Relaxed structures from a DFT study of these cases:
- a large monolayer island on the (110) surface of MoSi2; C11b structure, unreconstructed, the step along [1-11], the step along [3-31] and the step along [001]
- the step along [1-10] on the (110) surface of MoSi2; C11b structure, unreconstructed, one layer high
- the step along [1-11] on the (110) surface of MoSi2; C11b structure, unreconstructed, one layer high
- the step along [3-31] on the (110) surface of MoSi2; C11b structure, unreconstructed, one layer high
- the step along [001] on the (110) surface of MoSi2; C11b structure, unreconstructed, one layer high

They can include metastable forms, forms that only their symmetry keeps from distorting, and reference structures, such as a clean host or a free molecule. Many lattices were held, and may come from another functional.

A slab (25 Mo and 48 Si atoms), relaxed in PBEsol:
73
Lattice="4.5128 0 0 0 11.9481 0 0 0 29.7" pbc="T T F"
Mo 0 1.781 6.108
Si 2.256 2.921 6.307
Si 0 4.237 6.57
Mo 2.256 5.503 6.812
Si 0 6.794 6.995
Si 2.256 8.127 7.223
Mo 0 9.368 7.559
Si 2.256 10.62 7.714
Si 0 0.016 7.837
Mo 2.256 1.305 8.255
Si 0 2.53 8.461
Si 2.256 3.847 8.691
Mo 0 5.121 8.982
Si 2.256 6.383 9.168
Si 0 7.695 9.428
Mo 2.256 8.945 9.703
Si 0 10.234 9.888
Si 2.256 11.521 10.153
Mo 0 0.832 10.421
Si 2.256 2.113 10.644
Si 0 3.411 10.922
Mo 2.256 4.69 11.176
Si 0 5.964 11.407
Si 2.256 7.259 11.651
Mo 0 8.533 11.905
Si 2.256 9.805 12.134
Si 0 11.097 12.382
Mo 2.256 0.423 12.637
Si 0 1.687 12.871
Si 2.256 2.99 13.124
Mo 0 4.263 13.378
Si 2.256 5.536 13.617
Si 0 6.84 13.866
Mo 2.256 8.108 14.113
Si 0 9.381 14.355
Si 2.256 10.678 14.605
Mo 0 0 14.85
Si 2.256 1.27 15.095
Si 0 2.567 15.345
Mo 2.256 3.84 15.587
Si 0 5.109 15.834
Si 2.256 6.412 16.083
Mo 0 7.685 16.322
Si 2.256 8.958 16.576
Si 0 10.261 16.829
Mo 2.256 11.525 17.063
Si 0 0.851 17.318
Si 2.256 2.143 17.566
Mo 0 3.415 17.795
Si 2.256 4.689 18.049
Si 0 5.984 18.293
Mo 2.256 7.259 18.524
Si 0 8.537 18.778
Si 2.256 9.835 19.056
Mo 0 11.116 19.279
Si 2.256 0.427 19.547
Si 0 1.714 19.812
Mo 2.256 3.003 19.997
Si 0 4.253 20.272
Si 2.256 5.565 20.532
Mo 0 6.827 20.718
Si 2.256 8.101 21.009
Si 0 9.418 21.239
Mo 2.256 10.643 21.445
Si 0 11.932 21.863
Si 2.256 1.328 21.986
Mo 0 2.581 22.141
Si 2.256 3.822 22.477
Si 0 5.154 22.705
Mo 2.256 6.445 22.888
Si 0 7.711 23.13
Si 2.256 9.027 23.393
Mo 0 10.168 23.592

A slab (18 Mo and 34 Si atoms), relaxed in PBEsol:
52
Lattice="4.5128 0 0 0 11.9481 0 0 0 24.6" pbc="T T F"
Mo 3.385 3.28 6.141
Si 1.128 4.418 6.341
Si 3.385 5.735 6.604
Mo 1.128 7.002 6.842
Si 3.385 8.295 7.03
Si 1.128 9.623 7.261
Mo 3.385 10.864 7.589
Si 1.128 0.169 7.755
Si 3.385 1.514 7.872
Mo 1.128 2.799 8.286
Si 3.385 4.029 8.495
Si 1.128 5.346 8.726
Mo 3.385 6.617 9.012
Si 1.128 7.88 9.204
Si 3.385 9.192 9.465
Mo 1.128 10.442 9.737
Si 3.385 11.729 9.925
Si 1.128 1.068 10.194
Mo 3.385 2.327 10.451
Si 1.128 3.609 10.68
Si 3.385 4.908 10.958
Mo 1.128 6.188 11.205
Si 3.385 7.466 11.445
Si 1.128 8.761 11.693
Mo 3.385 10.029 11.936
Si 1.128 11.306 12.179
Si 3.385 0.642 12.421
Mo 1.128 1.919 12.664
Si 3.385 3.188 12.907
Si 1.128 4.482 13.155
Mo 3.385 5.76 13.395
Si 1.128 7.04 13.642
Si 3.385 8.339 13.92
Mo 1.128 9.621 14.149
Si 3.385 10.88 14.406
Si 1.128 0.219 14.675
Mo 3.385 1.506 14.863
Si 1.128 2.756 15.135
Si 3.385 4.068 15.396
Mo 1.128 5.331 15.588
Si 3.385 6.602 15.874
Si 1.128 7.92 16.105
Mo 3.385 9.149 16.314
Si 1.128 10.434 16.728
Si 3.385 11.779 16.845
Mo 1.128 1.084 17.011
Si 3.385 2.325 17.339
Si 1.128 3.653 17.57
Mo 3.385 4.946 17.758
Si 1.128 6.213 17.996
Si 3.385 7.53 18.259
Mo 1.128 8.668 18.459

A slab (24 Mo and 48 Si atoms), relaxed in PBEsol:
72
Lattice="4.5128 0 0 0 11.9481 0 0 0 29.5" pbc="T T F"
Si 3.385 2.594 5.948
Mo 1.128 3.596 6.359
Si 3.385 4.91 6.542
Si 1.128 6.155 6.815
Mo 3.385 7.431 7.083
Si 1.128 8.72 7.276
Si 3.385 10.024 7.496
Mo 1.128 11.281 7.842
Si 3.385 0.596 7.945
Si 1.128 1.873 8.089
Mo 3.385 3.214 8.512
Si 1.128 4.434 8.727
Si 3.385 5.758 8.966
Mo 1.128 7.027 9.244
Si 3.385 8.293 9.44
Si 1.128 9.607 9.701
Mo 3.385 10.86 9.965
Si 1.128 0.204 10.17
Si 3.385 1.492 10.411
Mo 1.128 2.758 10.703
Si 3.385 4.035 10.932
Si 1.128 5.332 11.187
Mo 3.385 6.611 11.444
Si 1.128 7.879 11.678
Si 3.385 9.177 11.919
Mo 1.128 10.451 12.172
Si 3.385 11.724 12.403
Si 1.128 1.069 12.656
Mo 3.385 2.341 12.904
Si 1.128 3.611 13.137
Si 3.385 4.913 13.399
Mo 1.128 6.185 13.647
Si 3.385 7.459 13.888
Si 1.128 8.759 14.14
Mo 3.385 10.028 14.382
Si 1.128 11.299 14.624
Si 3.385 0.649 14.876
Mo 1.128 1.92 15.118
Si 3.385 3.189 15.36
Si 1.128 4.489 15.612
Mo 3.385 5.763 15.853
Si 1.128 7.036 16.101
Si 3.385 8.338 16.363
Mo 1.128 9.608 16.596
Si 3.385 10.879 16.844
Si 1.128 0.224 17.097
Mo 3.385 1.497 17.328
Si 1.128 2.771 17.581
Si 3.385 4.069 17.822
Mo 1.128 5.337 18.056
Si 3.385 6.617 18.313
Si 1.128 7.913 18.568
Mo 3.385 9.19 18.797
Si 1.128 10.457 19.089
Si 3.385 11.744 19.33
Mo 1.128 1.088 19.535
Si 3.385 2.342 19.799
Si 1.128 3.656 20.06
Mo 3.385 4.922 20.256
Si 1.128 6.19 20.534
Si 3.385 7.514 20.773
Mo 1.128 8.734 20.988
Si 3.385 10.075 21.411
Si 1.128 11.352 21.555
Mo 3.385 0.668 21.658
Si 1.128 1.924 22.004
Si 3.385 3.228 22.224
Mo 1.128 4.517 22.417
Si 3.385 5.793 22.685
Si 1.128 7.038 22.958
Mo 3.385 8.352 23.141
Si 1.128 9.354 23.552

A slab (17 Mo and 34 Si atoms), relaxed in PBEsol:
51
Lattice="4.5128 0 0 0 11.9481 0 0 0 24.3" pbc="T T F"
Si 2.256 4.096 5.934
Mo 0 5.097 6.342
Si 2.256 6.412 6.523
Si 0 7.654 6.799
Mo 2.256 8.931 7.063
Si 0 10.22 7.265
Si 2.256 11.52 7.485
Mo 0 0.828 7.821
Si 2.256 2.094 7.928
Si 0 3.372 8.074
Mo 2.256 4.714 8.492
Si 0 5.937 8.712
Si 2.256 7.259 8.952
Mo 0 8.525 9.227
Si 2.256 9.79 9.428
Si 0 11.104 9.69
Mo 2.256 0.409 9.947
Si 0 1.699 10.153
Si 2.256 2.988 10.394
Mo 0 4.256 10.678
Si 2.256 5.537 10.916
Si 0 6.832 11.18
Mo 2.256 8.111 11.429
Si 0 9.384 11.668
Si 2.256 10.67 11.912
Mo 0 0 12.15
Si 2.256 1.278 12.388
Si 0 2.565 12.632
Mo 2.256 3.837 12.871
Si 0 5.116 13.12
Si 2.256 6.411 13.384
Mo 0 7.692 13.622
Si 2.256 8.96 13.906
Si 0 10.249 14.147
Mo 2.256 11.539 14.353
Si 0 0.844 14.61
Si 2.256 2.158 14.872
Mo 0 3.423 15.073
Si 2.256 4.689 15.348
Si 0 6.011 15.588
Mo 2.256 7.235 15.808
Si 0 8.576 16.226
Si 2.256 9.854 16.372
Mo 0 11.12 16.479
Si 2.256 0.428 16.815
Si 0 1.728 17.035
Mo 2.256 3.018 17.237
Si 0 4.294 17.501
Si 2.256 5.536 17.777
Mo 0 6.851 17.958
Si 2.256 7.852 18.366

A slab (23 Mo and 48 Si atoms), relaxed in PBEsol:
71
Lattice="4.5128 0 0 0 11.9481 0 0 0 29.2" pbc="T T F"
Si 2.256 2.985 6.188
Si 0 4.347 6.285
Mo 2.256 5.515 6.582
Si 0 6.796 6.746
Si 2.256 8.124 6.997
Mo 0 9.356 7.312
Si 2.256 10.647 7.461
Si 0 11.944 7.682
Mo 2.256 1.298 7.999
Si 0 2.516 8.019
Si 2.256 3.863 8.496
Mo 0 5.131 8.733
Si 2.256 6.388 8.931
Si 0 7.694 9.183
Mo 2.256 8.952 9.447
Si 0 10.226 9.651
Si 2.256 11.525 9.924
Mo 0 0.832 10.167
Si 2.256 2.11 10.39
Si 0 3.403 10.637
Mo 2.256 4.689 10.927
Si 0 5.961 11.16
Si 2.256 7.262 11.405
Mo 0 8.534 11.654
Si 2.256 9.806 11.895
Si 0 11.109 12.127
Mo 2.256 0.425 12.388
Si 0 1.69 12.622
Si 2.256 2.992 12.871
Mo 0 4.261 13.123
Si 2.256 5.534 13.37
Si 0 6.84 13.621
Mo 2.256 8.109 13.862
Si 0 9.381 14.106
Si 2.256 10.681 14.361
Mo 0 0 14.6
Si 2.256 1.267 14.839
Si 0 2.567 15.094
Mo 2.256 3.839 15.338
Si 0 5.108 15.579
Si 2.256 6.414 15.83
Mo 0 7.687 16.077
Si 2.256 8.956 16.329
Si 0 10.259 16.578
Mo 2.256 11.523 16.812
Si 0 0.839 17.073
Si 2.256 2.142 17.305
Mo 0 3.414 17.546
Si 2.256 4.686 17.795
Si 0 5.987 18.04
Mo 2.256 7.259 18.273
Si 0 8.546 18.563
Si 2.256 9.838 18.81
Mo 0 11.116 19.033
Si 2.256 0.423 19.276
Si 0 1.723 19.549
Mo 2.256 2.997 19.753
Si 0 4.254 20.017
Si 2.256 5.56 20.269
Mo 0 6.817 20.467
Si 2.256 8.085 20.704
Si 0 9.433 21.181
Mo 2.256 10.65 21.201
Si 0 0.004 21.518
Si 2.256 1.301 21.739
Mo 0 2.592 21.888
Si 2.256 3.824 22.203
Si 0 5.152 22.454
Mo 2.256 6.433 22.618
Si 0 7.601 22.915
Si 2.256 8.964 23.012

A slab (17 Mo and 36 Si atoms), relaxed in PBEsol:
53
Lattice="4.5128 0 0 0 11.9481 0 0 0 24.8" pbc="T T F"
Si 0 2.559 6.213
Si 2.256 3.917 6.293
Mo 0 5.088 6.594
Si 2.256 6.368 6.759
Si 0 7.697 7.011
Mo 2.256 8.929 7.32
Si 0 10.223 7.478
Si 2.256 11.518 7.699
Mo 0 0.869 8.012
Si 2.256 2.086 8.043
Si 0 3.436 8.515
Mo 2.256 4.7 8.743
Si 0 5.961 8.944
Si 2.256 7.269 9.197
Mo 0 8.525 9.457
Si 2.256 9.799 9.664
Si 0 11.097 9.945
Mo 2.256 0.406 10.179
Si 0 1.683 10.408
Si 2.256 2.973 10.654
Mo 0 4.263 10.94
Si 2.256 5.537 11.173
Si 0 6.837 11.415
Mo 2.256 8.113 11.668
Si 0 9.385 11.916
Si 2.256 10.686 12.144
Mo 0 0 12.4
Si 2.256 1.262 12.656
Si 0 2.563 12.884
Mo 2.256 3.835 13.132
Si 0 5.111 13.385
Si 2.256 6.411 13.627
Mo 0 7.685 13.86
Si 2.256 8.976 14.146
Si 0 10.266 14.392
Mo 2.256 11.543 14.621
Si 0 0.851 14.855
Si 2.256 2.149 15.136
Mo 0 3.423 15.343
Si 2.256 4.679 15.603
Si 0 5.987 15.856
Mo 2.256 7.248 16.057
Si 0 8.512 16.285
Si 2.256 9.862 16.757
Mo 0 11.079 16.788
Si 2.256 0.43 17.101
Si 0 1.725 17.322
Mo 2.256 3.019 17.48
Si 0 4.251 17.789
Si 2.256 5.581 18.041
Mo 0 6.86 18.206
Si 2.256 8.031 18.507
Si 0 9.389 18.587
